First-principles data

When hafnium silicate (C2) (with the lattice vectors of TiSiO4) is calculated with PBE+U (remark: doubtful), the hole mass (harmonic mean over directions) is 2.622 m_e.

When YSeH (P-6m2) (under biaxial strain of +1.5% in the (0001) plane, other dimensions fixed) is calculated with mBJ+SOC, the hole mass (harmonic mean over directions) is 0.304 m_e.

When HfTi2SiO8 (Pmmm) is calculated with PBE, the hole mass (harmonic mean over directions) is 2.327 m_e.

We ran LDA on β-silicon tetrabromide (+0.75% [001] uniaxial strain) and found that its hole mass (harmonic mean over directions) is 2.594 m_e.

We ran SCAN on LaTiAl2O6 (I-42m) (at p = 1.5 GPa) and found that its hole mass (harmonic mean over directions) is 1.922 m_e and its largest spin moment on one atom is 0.893 μB.

We ran vdW-DF-cx on AlIn2GaO6 (R3) and found that its hole mass (harmonic mean over directions) is 1.597 m_e.

When GaAl2B3N6 (Cm) (+1.5% uniaxial strain along [010], other dimensions held) is calculated with PBE+D3(BJ) (remark: doubtful), the hole mass (harmonic mean over directions) is 0.812 m_e.

We ran PBEsol on Cs2CdPbBr6 (Fm-3m) (-2% biaxial strain parallel to (001)) and found that its hole mass (harmonic mean over directions) is 0.454 m_e, its energy relative to the unstrained cell is 5.693 meV/atom and its mean in-plane stress, positive in tension is -1.287 GPa.

When an ultrathin sheet of Sb2SeTe2 (uniaxial ε = +1.5% along the shortest lattice translation) is calculated with WC, the hole mass (harmonic mean over directions) is 0.488 m_e.

When Al4PAs3 (P3m1) is calculated with LDA, the hole mass (harmonic mean over directions) is 0.281 m_e, the shear modulus (Hill average) is 42.90 GPa, the Young's modulus (Hill average) is 108.7 GPa, the elastic constant C11 is 141.2 GPa and the elastic constant C12 is 52.61 GPa.

We ran PBEsol on Cu3SbS3 (R3c) and found that its hole mass (harmonic mean over directions) is 0.718 m_e.

When HfSi5N8 (Pm) is calculated with GFN1-xTB (tight binding), the hole mass (harmonic mean over directions) is 2.491 m_e, the shear modulus (Hill average) is 54.58 GPa, the Young's modulus (Hill average) is 147.3 GPa, the Poisson's ratio (Hill average) is 0.349 and the longitudinal speed of sound in a polycrystal is 7.450 km/s.

When Sr2CaF6 (Immm) is calculated with r²SCAN (remark: doubtful), the hole mass (harmonic mean over directions) is 2.472 m_e.

When MgPbO3 (R3c) is calculated with PBEsol (remark: doubtful), the hole mass (harmonic mean over directions) is 1.932 m_e.

We ran r²SCAN on thallium pyrovanadate (P-3m1) (+1% [1-100] uniaxial strain) and found that its hole mass (harmonic mean over directions) is 0.721 m_e.

We ran PBE on In2GaAl4P7 (Imm2) (+0.5% biaxial strain parallel to (001)) and found that its hole mass (harmonic mean over directions) is 0.372 m_e, its energy relative to the unstrained cell is 0.374 meV/atom and its mean in-plane stress, positive in tension is 0.563 GPa.

When magnesium metasilicate (C2/m) (uniaxial strain ∥ [010]: +2.25%, transverse dimensions constant) is calculated with PBEsol, the hole mass (harmonic mean over directions) is 2.634 m_e, the energy relative to the unstrained cell is 5.141 meV/atom and the uniaxial stress, positive in tension is 7.132 GPa.

We ran PBE on Pb2TiSnO6 (P4mm) (uniaxial strain ∥ [001]: -3.6%, transverse dimensions constant) and found that its hole mass (harmonic mean over directions) is 0.534 m_e.

We ran PBEsol on cesium lithium chromate (F-43m) (+3% biaxial strain parallel to (111)) (remark: doubtful) and found that its hole mass (harmonic mean over directions) is 2.625 m_e.

We ran PBEsol on Sc4AlInN6 (Pm) (remark: doubtful) and found that its hole mass (harmonic mean over directions) is 0.631 m_e.

When YGaAl2N4 (C2/m) (+0.5% [100] uniaxial strain) is calculated with LAK (remark: doubtful: the cells may differ in a second way, such as a distortion that only some of them made, so their differences needn't come from the stated change), the hole mass (harmonic mean over directions) is 0.494 m_e, the energy relative to the unstrained cell is 6.727 meV/atom and the uniaxial stress, positive in tension is 0.640 GPa.

When Sn2PtS5Se (P3m1) (-1% [0001] uniaxial strain) is calculated with LDA (remark: doubtful: the gap is so narrow that the bands may be inverted), the hole mass (harmonic mean over directions) is 0.910 m_e.

We ran PBE+D3(BJ) on Sb2Te2S (R3m) and found that its hole mass (harmonic mean over directions) is 0.191 m_e.

We ran LDA on CdZnTe2 (R3m) (+1% biaxial strain parallel to (0001)) and found that its hole mass (harmonic mean over directions) is 0.161 m_e, its energy relative to the unstrained cell is 1.684 meV/atom and its mean in-plane stress, positive in tension is 0.869 GPa.